Computed values

CaMoO₄ in I4₁/amd, (101) facet, top layer Ca, then 2 O / r2SCAN meta-GGA / energy of occupied surface states above the valence band maximum 0.15 eV / mean tensile surface stress (τ_11 + τ_22)/2 0.0 N/m
Sr5CaSe6 in C2/m, (010) surface, ending in Sr2Se2 over SrCaSe2 / r2SCAN+rVV10 / energy of occupied surface states above the valence band maximum 0.47 eV / mean tensile surface stress (τ_11 + τ_22)/2 0.5 N/m
Ba3Al10GeO20 in C2/m, (010) surface, ending in 2 O over 2 Al / r2SCAN meta-GGA / energy of occupied surface states above the valence band maximum 0.57 eV / surface LUMO depth below the bulk conduction band minimum 0.87 eV / mean tensile surface stress (τ_11 + τ_22)/2 -0.9 N/m
Zn₄B₆O₁₂S in I-43m, (100) facet, top layer half a plane of B, then 2 Zn / r2SCAN meta-GGA / energy of occupied surface states above the valence band maximum 1.66 eV / mean tensile surface stress (τ_11 + τ_22)/2 -1.4 N/m
Te₂Se in R3m, (11-20) facet, top layer Te₂Se, then Te₂Se / r2SCAN+rVV10 / energy of occupied surface states above the valence band maximum 0.17 eV / mean tensile surface stress (τ_11 + τ_22)/2 -0.1 N/m
CoAuS₂ in R-3m, (01-15) facet, top layer half a plane of Au, then S / r2SCAN meta-GGA / energy of occupied surface states above the valence band maximum 0.11 eV / mean tensile surface stress (τ_11 + τ_22)/2 0.6 N/m
La₂W₃O₁₂ in C2/c, (11-1) facet, top layer half a plane of O, then O, O, WO, half a plane of O and La / r2SCAN meta-GGA / energy of occupied surface states above the valence band maximum 0.34 eV / mean tensile surface stress (τ_11 + τ_22)/2 0.2 N/m
Na₃As in P6₃/mmc, (10-11) facet, top layer Na, then 2 Na / r2SCAN meta-GGA / energy of occupied surface states above the valence band maximum 0.11 eV / surface LUMO depth below the bulk conduction band minimum 0.11 eV / mean tensile surface stress (τ_11 + τ_22)/2 0.3 N/m
NiPS₃ in C2/m, (011) facet, top layer S, then S, NiP and S / r2SCAN+rVV10 / energy of occupied surface states above the valence band maximum 0.16 eV / surface LUMO depth below the bulk conduction band minimum 0.50 eV / mean tensile surface stress (τ_11 + τ_22)/2 -0.1 N/m
β-Li₃TaO₄ in C2/c, (110) facet, top layer Li₂O₂, then Li / r2SCAN meta-GGA / energy of occupied surface states above the valence band maximum 0.33 eV / surface LUMO depth below the bulk conduction band minimum 0.13 eV / mean tensile surface stress (τ_11 + τ_22)/2 -0.8 N/m
Ba7Nb(BO3)6 in R-3, (3-2-12) surface, ending in O over 2 O / r2SCAN meta-GGA / energy of occupied surface states above the valence band maximum 0.41 eV / surface LUMO depth below the bulk conduction band minimum 0.11 eV / mean tensile surface stress (τ_11 + τ_22)/2 0.0 N/m
La₂SiO₅ in P2₁/c, (100) facet, top layer O, then La / r2SCAN meta-GGA / energy of occupied surface states above the valence band maximum 0.41 eV / surface LUMO depth below the bulk conduction band minimum 0.63 eV / mean tensile surface stress (τ_11 + τ_22)/2 1.7 N/m
MnNbF₆ in P-1, (101) facet, top layer F, then 2 F / r2SCAN+U / energy of occupied surface states above the valence band maximum 0.26 eV / mean tensile surface stress (τ_11 + τ_22)/2 0.2 N/m
wurtzite MgTe, (10-10) facet, top layer MgTe, then MgTe / r2SCAN+rVV10 / energy of occupied surface states above the valence band maximum 0.14 eV / mean tensile surface stress (τ_11 + τ_22)/2 0.1 N/m
BaVO₂(AsO₄) in P2₁/c, (011) facet, top layer O, then O and BaAs / r2SCAN meta-GGA / energy of occupied surface states above the valence band maximum 0.47 eV / mean tensile surface stress (τ_11 + τ_22)/2 0.5 N/m
CaGeF₆ in R-3, (01-12) facet, top layer F, then 2 F / r2SCAN meta-GGA / energy of occupied surface states above the valence band maximum 0.62 eV / mean tensile surface stress (τ_11 + τ_22)/2 0.2 N/m